Calculated properties

Formula & Symmetry & Case & experiment & Functional & Remark & Result \\
\hline
CsCl-type ZnAu & - & neutral Au vacancy, 32-atom host supercell, Au-rich regime & - & DFT (r2SCAN) & - & ΔE$_{f}$ 0.48 eV \\
TaWO4 & Cmmm & (100) surface, 7.0 Å film & - & DFT (PBE) & doubtful: it includes the strain energy of another functional's geometry & surface formation energy 1.37 J m-2 \\
Co$_{2}$PtPdSi$_{4}$ & Pm & Zn-on-Co substitution (next to 2 Co, 2 Pt and 6 Si), 1-in-8 replacement & - & DFT (r2SCAN) & - & ΔE$_{sub}$ 1.98 eV \\
In$_{3}$P$_{2}$Sb & Pm & - & - & DFT (PBEsol) & - & calculated band gap 0.00 eV \\
Al$_{4}$Sb$_{2}$AsP & P-42m & - & - & DFT (PBE) & - & calculated largest energy gap near the Fermi level 0.648 eV; calculated energy gap between occupied and unoccupied states 0.648 eV \\
wurtzite MgTe & P63mc & (11-20) surface, 6.9 Å film & - & DFT (r2SCAN) & - & valence band maximum below the vacuum level 6.05 eV \\
orthorhombic tridymite (SiO2) & C2221 & (110) surface, 13.2 Å film & SiO2 (phase not stated): mean surface energy = 0.307 J/m² (silica) & DFT (LDA) & doubtful: it includes the strain energy of another functional's geometry & surface formation energy 1.95 J m-2 \\
monoclinic Cl8 Ta1 Y1 & P2 & - & - & PET-OMat-S+D3(BJ) (machine-learned potential) & - & polycrystalline shear modulus in the Voigt-Reuss-Hill approximation 4.97 GPa; Hill-averaged Young's modulus 12.94 GPa; ν$_{H}$ 0.303 \\
Ti4CoIrNi2Si4 & Pm & - & - & revPBE & doubtful: it includes the strain energy of another functional's geometry & E$_{f}$ -0.84 eV/atom \\
(110) zinc-blende Si$_{0.5}$Ge$_{0.5}$ surface & - & slab thickness 9.8 Å, H-passivated & Si0.5Ge0.5 (alloy, amorphous): optical gap = 1.45 eV (film, hydrogenated a-Si,Ge:H, about 50 at.% Ge, glow discharge, Tauc plot) & DFT (PBEsol) & - & calculated band gap 0.98 eV \\
(110) Cs$_{2}$SiF$_{6}$ surface & Fm-3m & 9.4 Å thick layer & - & HSE06@PBE & - & calculated band gap 8.42 eV \\
Bi$_{2}$InSbS$_{6}$ & Cm & - & - & PBE+D3(BJ) & - & mean atomic volume 23.6 Å³ per atom \\
(010) ordered W$_{0.5}$Mo$_{0.5}$ surface & Cmmm & 11.1 Å thick layer & - & DFT (PBEsol) & - & surface formation energy 3.32 J m-2 \\
(110) beta-Li$_{3}$Sb surface & - & 4.6 Å thick layer & Li3Sb (hexagonal, P63/mmc): electron affinity = 2.9 eV (n-type) & DFT (PBE) & - & electron affinity 2.89 eV \\
NaLi$_{3}$C$_{2}$O$_{6}$ & C2/m & - & - & HSE06@PBE & - & calculated band gap 5.76 eV \\
ordered In$_{0.75}$Ga$_{0.25}$Se & Pm & - & - & r²SCAN+D3(BJ) & - & E$_{f}$ -0.66 eV/atom \\